DFT results

r2SCAN+rVV10 run on WVO4 in C2/m finished: formation energy = -2.49 eV per atom
r²SCAN run on InLiO2 in R-3m finished: formation energy = -1.93 eV per atom
rev-vdW-DF2 run on ZrYN in P21/m, treated as non-magnetic finished: formation energy = -1.22 eV per atom
HSE06 run on MgF2 in I4/m finished: formation energy = -3.64 eV per atom; vs observed: MgF2 (sellaite, P42/mnm): formation enthalpy = -3.807 eV/atom (298 K)